DFT results

Ge2 Si1(001) surface (C2/c, No. 15), H-passivated thin film, t = 16.2 Å by DFT (r2SCAN) -> E_vac − E_VBM 4.58 eV
tetragonal scheelite BiVO4(001) surface (I4_1/a, No. 88), 8.7 Å thick film by DFT-PBEsol -> E_vac − E_VBM 7.15 eV
rock-salt BaS (Fm-3m), (110) surface, 11.2 Å film by hybrid DFT (HSE06) -> E_vac − E_VBM 4.27 eV; vs experiment: BaS (cubic, Fm-3m): ionisation energy 4.9 eV (298 K, photoelectric threshold)
Hg2 Mg1 Te3(100) surface (I-4m2, No. 119), 4.6 Å thick film by HSE06@PBE -> E_vac − E_VBM 5.70 eV